Calculated properties

[Boltzmann equation in PET-MAD, on a structure that the potential relaxed and DFT didn't] monoclinic Sc2CaS4 (C2/m), temperature: 300: off-diagonal share of the lattice thermal conductivity at 300 K in an MLIP-based BTE calculation = 7 %, MFP below which phonons contribute 50% of κ_lat at 300 K (ML potential, BTE) = 19.1 nm
[Boltzmann equation in PET-MAD, on a structure that the potential relaxed and DFT didn't] triclinic Cu2TaRb5P4 (P-1), temperature: 300: off-diagonal share of the lattice thermal conductivity at 300 K in an MLIP-based BTE calculation = 30 %, four-phonon scattering fraction for heat-carrying phonons at 300 K (BTE, MLIP) = 10 %, MFP below which phonons contribute 50% of κ_lat at 300 K (ML potential, BTE) = 8.5 nm
[Boltzmann equation in PET-OMat, on a structure that the potential relaxed and DFT didn't] orthorhombic TbAgTe2 (P21212), temperature: 300: off-diagonal share of the lattice thermal conductivity at 300 K in an MLIP-based BTE calculation = 37 %, four-phonon scattering fraction for heat-carrying phonons at 300 K (BTE, MLIP) = 11 %, MFP below which phonons contribute 50% of κ_lat at 300 K (ML potential, BTE) = 19.0 nm
[Boltzmann equation in PET-MAD, on a structure that the potential relaxed and DFT didn't] La2GeI2 (R-3m), temperature: 300: off-diagonal share of the lattice thermal conductivity at 300 K in an MLIP-based BTE calculation = 1 %, four-phonon scattering fraction for heat-carrying phonons at 300 K (BTE, MLIP) = 10 %, MFP below which phonons contribute 50% of κ_lat at 300 K (ML potential, BTE) = 38.8 nm
[Boltzmann equation in PET-OMAD, on a structure that the potential relaxed and DFT didn't] CsNbMoN4 (P31c), temperature: 300: off-diagonal share of the lattice thermal conductivity at 300 K in an MLIP-based BTE calculation = 20 %, four-phonon scattering fraction for heat-carrying phonons at 300 K (BTE, MLIP) = 21 %, MFP below which phonons contribute 50% of κ_lat at 300 K (ML potential, BTE) = 2.8 nm
[Boltzmann equation in PET-MAD, on a structure that the potential relaxed and DFT didn't] Zr2N2Se (P63/mmc), temperature: 300: off-diagonal share of the lattice thermal conductivity at 300 K in an MLIP-based BTE calculation = 1 %, four-phonon scattering fraction for heat-carrying phonons at 300 K (BTE, MLIP) = 6 %, MFP below which phonons contribute 50% of κ_lat at 300 K (ML potential, BTE) = 35.1 nm
[Boltzmann equation in PET-OMAD, on a structure that the potential relaxed and DFT didn't] monoclinic TiCuCs3S4 (P2/c), temperature: 300: off-diagonal share of the lattice thermal conductivity at 300 K in an MLIP-based BTE calculation = 36 %, four-phonon scattering fraction for heat-carrying phonons at 300 K (BTE, MLIP) = 21 %, MFP below which phonons contribute 50% of κ_lat at 300 K (ML potential, BTE) = 1.8 nm
[Boltzmann equation in PET-MAD, on a structure that the potential relaxed and DFT didn't] tetragonal TaBO4 (I41/amd), temperature: 300, grain: 20: off-diagonal share of the lattice thermal conductivity at 300 K in an MLIP-based BTE calculation = 1 %, four-phonon scattering fraction for heat-carrying phonons at 300 K (BTE, MLIP) = 3 %, MFP below which phonons contribute 50% of κ_lat at 300 K (ML potential, BTE) = 177.6 nm, orientationally averaged lattice thermal conductivity κ_lat with grain-boundary scattering (d = 20 nm, T = 300 K, ML potential, BTE) = 8.41 W/(m·K)
[Boltzmann equation in PET-MAD, on a structure that the potential relaxed and DFT didn't] cubic CaNaAs (F-43m), temperature: 300: off-diagonal share of the lattice thermal conductivity at 300 K in an MLIP-based BTE calculation = 2 %, four-phonon scattering fraction for heat-carrying phonons at 300 K (BTE, MLIP) = 10 %, MFP below which phonons contribute 50% of κ_lat at 300 K (ML potential, BTE) = 16.9 nm
[Boltzmann equation in PET-MAD, on a structure that the potential relaxed and DFT didn't] orthorhombic GaAsO3 (Pnma), temperature: 300: off-diagonal share of the lattice thermal conductivity at 300 K in an MLIP-based BTE calculation = 10 %, four-phonon scattering fraction for heat-carrying phonons at 300 K (BTE, MLIP) = 4 %, MFP below which phonons contribute 50% of κ_lat at 300 K (ML potential, BTE) = 15.4 nm
[Boltzmann equation in PET-MAD, on a structure that the potential relaxed and DFT didn't] orthorhombic HfPbS3 (Pnma), temperature: 300: off-diagonal share of the lattice thermal conductivity at 300 K in an MLIP-based BTE calculation = 25 %, four-phonon scattering fraction for heat-carrying phonons at 300 K (BTE, MLIP) = 18 %, MFP below which phonons contribute 50% of κ_lat at 300 K (ML potential, BTE) = 3.7 nm
[Boltzmann equation in PET-MAD, on a structure that the potential relaxed and DFT didn't] rhombohedral Ga2In3AgO8 (R-3m), temperature: 300: off-diagonal share of the lattice thermal conductivity at 300 K in an MLIP-based BTE calculation = 3 %, four-phonon scattering fraction for heat-carrying phonons at 300 K (BTE, MLIP) = 7 %, MFP below which phonons contribute 50% of κ_lat at 300 K (ML potential, BTE) = 42.4 nm
[Boltzmann equation in PET-OMat, on a structure that the potential relaxed and DFT didn't] monoclinic AlNi2KO6 (C2/m), temperature: 300: off-diagonal share of the lattice thermal conductivity at 300 K in an MLIP-based BTE calculation = 2 %, four-phonon scattering fraction for heat-carrying phonons at 300 K (BTE, MLIP) = 8 %, MFP below which phonons contribute 50% of κ_lat at 300 K (ML potential, BTE) = 19.7 nm
[Boltzmann equation in PET-MAD, on a structure that the potential relaxed and DFT didn't] tetragonal RaTe3 (P-421m), temperature: 300: off-diagonal share of the lattice thermal conductivity at 300 K in an MLIP-based BTE calculation = 13 %, four-phonon scattering fraction for heat-carrying phonons at 300 K (BTE, MLIP) = 12 %, MFP below which phonons contribute 50% of κ_lat at 300 K (ML potential, BTE) = 8.4 nm
[Boltzmann equation in PET-OMat, on a structure that the potential relaxed and DFT didn't] tetragonal NiSc2Sb2 (P-4m2), temperature: 300, grain: 50: off-diagonal share of the lattice thermal conductivity at 300 K in an MLIP-based BTE calculation = 1 %, four-phonon scattering fraction for heat-carrying phonons at 300 K (BTE, MLIP) = 6 %, MFP below which phonons contribute 50% of κ_lat at 300 K (ML potential, BTE) = 41.2 nm, orientationally averaged lattice thermal conductivity κ_lat with grain-boundary scattering (d = 50 nm, T = 300 K, ML potential, BTE) = 3.66 W/(m·K)
[Boltzmann equation in PET-MAD, on a structure that the potential relaxed and DFT didn't] trigonal TiRbBO4 (P31m), temperature: 300: off-diagonal share of the lattice thermal conductivity at 300 K in an MLIP-based BTE calculation = 21 %, four-phonon scattering fraction for heat-carrying phonons at 300 K (BTE, MLIP) = 10 %, MFP below which phonons contribute 50% of κ_lat at 300 K (ML potential, BTE) = 6.6 nm
[Boltzmann equation in PET-MAD, on a structure that the potential relaxed and DFT didn't] orthorhombic Hg2PbSe2Br2 (I212121), temperature: 300: off-diagonal share of the lattice thermal conductivity at 300 K in an MLIP-based BTE calculation = 29 %, four-phonon scattering fraction for heat-carrying phonons at 300 K (BTE, MLIP) = 15 %, MFP below which phonons contribute 50% of κ_lat at 300 K (ML potential, BTE) = 10.4 nm
[Boltzmann equation in PET-MAD, on a structure that the potential relaxed and DFT didn't] Li3AlP2 (Ibam), temperature: 300: off-diagonal share of the lattice thermal conductivity at 300 K in an MLIP-based BTE calculation = 4 %, four-phonon scattering fraction for heat-carrying phonons at 300 K (BTE, MLIP) = 6 %, MFP below which phonons contribute 50% of κ_lat at 300 K (ML potential, BTE) = 30.3 nm
[Boltzmann equation in PET-MAD, on a structure that the potential relaxed and DFT didn't] RuSbTe (P21/c), temperature: 300: off-diagonal share of the lattice thermal conductivity at 300 K in an MLIP-based BTE calculation = 1 %, four-phonon scattering fraction for heat-carrying phonons at 300 K (BTE, MLIP) = 4 %, MFP below which phonons contribute 50% of κ_lat at 300 K (ML potential, BTE) = 80.5 nm
[Boltzmann equation in PET-MAD, on a structure that the potential relaxed and DFT didn't] tetragonal BaB2S4 (I422), temperature: 300: off-diagonal share of the lattice thermal conductivity at 300 K in an MLIP-based BTE calculation = 2 %, four-phonon scattering fraction for heat-carrying phonons at 300 K (BTE, MLIP) = 9 %, MFP below which phonons contribute 50% of κ_lat at 300 K (ML potential, BTE) = 24.3 nm
[Boltzmann equation in PET-MAD, on a structure that the potential relaxed and DFT didn't] Cu2CoAlO4 (P-3m1), temperature: 300, grain: 20: off-diagonal share of the lattice thermal conductivity at 300 K in an MLIP-based BTE calculation = 0.0 %, four-phonon scattering fraction for heat-carrying phonons at 300 K (BTE, MLIP) = 6 %, MFP below which phonons contribute 50% of κ_lat at 300 K (ML potential, BTE) = 124.7 nm, orientationally averaged lattice thermal conductivity κ_lat with grain-boundary scattering (d = 20 nm, T = 300 K, ML potential, BTE) = 15.51 W/(m·K)
[Boltzmann equation in PET-MAD, on a structure that the potential relaxed and DFT didn't] tetragonal ZnSiN2 (I-42d), temperature: 300, grain: 20: off-diagonal share of the lattice thermal conductivity at 300 K in an MLIP-based BTE calculation = 0.0 %, four-phonon scattering fraction for heat-carrying phonons at 300 K (BTE, MLIP) = 4 %, MFP below which phonons contribute 50% of κ_lat at 300 K (ML potential, BTE) = 442.9 nm, orientationally averaged lattice thermal conductivity κ_lat with grain-boundary scattering (d = 20 nm, T = 300 K, ML potential, BTE) = 6.11 W/(m·K)
[Boltzmann equation in PET-MAD, on a structure that the potential relaxed and DFT didn't] orthorhombic KP2N3F2 (Fdd2), temperature: 300: off-diagonal share of the lattice thermal conductivity at 300 K in an MLIP-based BTE calculation = 17 %, four-phonon scattering fraction for heat-carrying phonons at 300 K (BTE, MLIP) = 15 %, MFP below which phonons contribute 50% of κ_lat at 300 K (ML potential, BTE) = 4.8 nm
[Boltzmann equation in PET-MAD, on a structure that the potential relaxed and DFT didn't] trigonal PaLa2NaO6 (P-3m1), temperature: 300: off-diagonal share of the lattice thermal conductivity at 300 K in an MLIP-based BTE calculation = 20 %, four-phonon scattering fraction for heat-carrying phonons at 300 K (BTE, MLIP) = 14 %, MFP below which phonons contribute 50% of κ_lat at 300 K (ML potential, BTE) = 4.5 nm
[Boltzmann equation in PET-MAD, on a structure that the potential relaxed and DFT didn't] rhombohedral BiRbSe2 (R-3m), temperature: 300: off-diagonal share of the lattice thermal conductivity at 300 K in an MLIP-based BTE calculation = 13 %, four-phonon scattering fraction for heat-carrying phonons at 300 K (BTE, MLIP) = 14 %, MFP below which phonons contribute 50% of κ_lat at 300 K (ML potential, BTE) = 6.2 nm
[Boltzmann equation in PET-MAD, on a structure that the potential relaxed and DFT didn't] Cd2Ge3O8 (C2/m), temperature: 300: off-diagonal share of the lattice thermal conductivity at 300 K in an MLIP-based BTE calculation = 5 %, four-phonon scattering fraction for heat-carrying phonons at 300 K (BTE, MLIP) = 4 %, MFP below which phonons contribute 50% of κ_lat at 300 K (ML potential, BTE) = 45.9 nm
[Boltzmann equation in PET-OMat, on a structure that the potential relaxed and DFT didn't] trigonal YbCa2I6 (P-31m), temperature: 300: off-diagonal share of the lattice thermal conductivity at 300 K in an MLIP-based BTE calculation = 11 %, four-phonon scattering fraction for heat-carrying phonons at 300 K (BTE, MLIP) = 21 %, MFP below which phonons contribute 50% of κ_lat at 300 K (ML potential, BTE) = 11.6 nm
[Boltzmann equation in PET-MAD, on a structure that the potential relaxed and DFT didn't] LaOCl (P4/nmm), temperature: 300: off-diagonal share of the lattice thermal conductivity at 300 K in an MLIP-based BTE calculation = 2 %, four-phonon scattering fraction for heat-carrying phonons at 300 K (BTE, MLIP) = 8 %, MFP below which phonons contribute 50% of κ_lat at 300 K (ML potential, BTE) = 16.6 nm
[Boltzmann equation in PET-MAD, on a structure that the potential relaxed and DFT didn't] K2CuVS4 (Fddd), temperature: 300: off-diagonal share of the lattice thermal conductivity at 300 K in an MLIP-based BTE calculation = 31 %, four-phonon scattering fraction for heat-carrying phonons at 300 K (BTE, MLIP) = 22 %, MFP below which phonons contribute 50% of κ_lat at 300 K (ML potential, BTE) = 2.2 nm
[Boltzmann equation in PET-MAD, on a structure that the potential relaxed and DFT didn't] hexagonal NbKO2 (P63/mmc), temperature: 300: off-diagonal share of the lattice thermal conductivity at 300 K in an MLIP-based BTE calculation = 1 %, four-phonon scattering fraction for heat-carrying phonons at 300 K (BTE, MLIP) = 12 %, MFP below which phonons contribute 50% of κ_lat at 300 K (ML potential, BTE) = 33.7 nm
[Boltzmann equation in PET-MAD, on a structure that the potential relaxed and DFT didn't] hexagonal LuF3 (P63/m), temperature: 300: off-diagonal share of the lattice thermal conductivity at 300 K in an MLIP-based BTE calculation = 5 %, four-phonon scattering fraction for heat-carrying phonons at 300 K (BTE, MLIP) = 5 %, MFP below which phonons contribute 50% of κ_lat at 300 K (ML potential, BTE) = 24.8 nm
[Boltzmann equation in PET-MAD, on a structure that the potential relaxed and DFT didn't] LaSeI (Pnma), temperature: 300: off-diagonal share of the lattice thermal conductivity at 300 K in an MLIP-based BTE calculation = 9 %, four-phonon scattering fraction for heat-carrying phonons at 300 K (BTE, MLIP) = 13 %, MFP below which phonons contribute 50% of κ_lat at 300 K (ML potential, BTE) = 9.0 nm